First-principles data

| compound | symmetry | case | theory | remark | result |
|---|---|---|---|---|---|
| baddeleyite-type hafnium oxide | - | complex formed by Hf-site Ba and Hf-site Nb, charge 0, spin 1/2, about C1 symmetry, nucleus: O with 2 Hf at 2.00 to 2.06 Å, 1 O at 2.04 Å and 1 Ba at 2.45 Å, 2.04 Å from the atom with the most spin | r2SCAN on HSE06 geometries | this charge is never the stable one; in a test radical the isotropic part was over 25% off the all-electron value | ¹⁷O A_iso -84.4 MHz; ¹⁷O dipolar hyperfine coupling T (A∥ = a_iso + 2T) -70.4 MHz |
| monoclinic zirconia | - | complex formed by Zr-site Al and O-site C, charge 0, spin 1/2, on the O site with 3 Zr at a mean 2.09 Å, about C1 symmetry, nucleus: O with 1 C at 1.45 Å and 3 Zr at 2.15 to 2.29 Å, 1.45 Å from the atom with the most spin | DD-PBE0 on HSE06 geometries | this charge is never the stable one | ¹⁷O A_iso -7.88 MHz; ¹⁷O dipolar hyperfine coupling T (A∥ = a_iso + 2T) -13.4 MHz; ¹⁷O nuclear quadrupole coupling e²Qq/h -6.25 MHz; spin density integrated over the atom's Voronoi cell 0.085 electrons |
| theta-Al2O3 | C2/m | Hf on Al's site next to interstitial H, charge +1, spin 1/2, on the Al site with 6 O at a mean 1.93 Å, about Cs symmetry, nucleus: O with 2 Al at 1.77 to 1.82 Å and 1 Hf at 2.02 Å, 2.4 Å from the atom with the most spin, mean of 2 alike | r2SCAN on HSE06 geometries | this charge is never the stable one; in a test radical the isotropic part was over 25% off the all-electron value | ¹⁷O A_iso -47.8 MHz; ¹⁷O dipolar hyperfine coupling T (A∥ = a_iso + 2T) -10.2 MHz |